crystal, symmetry, case, method, remark, result
Sc-Ir compound Sc4Ir3, R-3m, +1% [11-20] uniaxial strain, DFT-r2SCAN, -, lattice constant c 22.00 Å; density 9.625 g/cm³; mean distance to the nearest neighbour 2.738 Å; shortest distance from Ir to its first shell of neighbours 2.728 Å; longest distance from Ir to its first shell of neighbours 2.805 Å; mean transverse strain -0.344 %
Ti-Ta compound TiTa15, Pm-3m, -, PET-OMat-S (machine-learned potential), -, longitudinal speed of sound in a polycrystal 3.776 km/s; transverse speed of sound in a polycrystal 1.432 km/s; elastic Debye temperature 184.0 K
Sr-Pt-Cu compound Sr2PtCu, P6_3/mmc, (0001) in-plane biaxial strain of -3%, DFT-r2SCAN, -, "density of states within about 0.2 eV of the Fermi level 0.690 states/eV per atom; energy relative to the unstrained cell 19.39 meV/atom; mean in-plane stress, positive in tension -3.374 GPa"
calcium zirconium titanium oxide CaZrTi2O7, C2, -, MACE-MPA-0+D3(BJ) (machine-learned potential), -, lowest optical phonon at the zone centre (negative if imaginary) 92.55 cm⁻¹
Sc4PbAsTe2, P2/m, -, DFT-PBEsol, -, elastic Debye temperature 291.9 K
stannite copper zinc germanium selenide, -, -, MS2, doubtful: it includes the strain energy of another functional's geometry, formation energy -0.30 eV/atom
C6H16B2Cl4N2, P-1, -, sX-LDA, -, calculated band gap 6.91 eV
ordered Sr5N2Se0.5S1.5, P1, (010) in-plane biaxial strain of -1%, DFT-PBEsol, -, calculated band gap 0.76 eV
lithium aluminum disulfide, R-3m, -, PET-OMat-S (machine-learned potential), without LO-TO splitting, highest zone-center phonon 596 cm-1
LaScOTe2, P4/nmm, -, MACE-MPA-0 (machine-learned potential), without LO-TO splitting, highest zone-center phonon 442 cm-1
In6PAs5, C222, (100) in-plane biaxial strain of +1%, DFT-PBEsol, -, calculated band gap 0.00 eV
AuCu2GeTe4, I-42m, (001) in-plane biaxial strain of +3%, DFT (LDA), -, calculated band gap 0.00 eV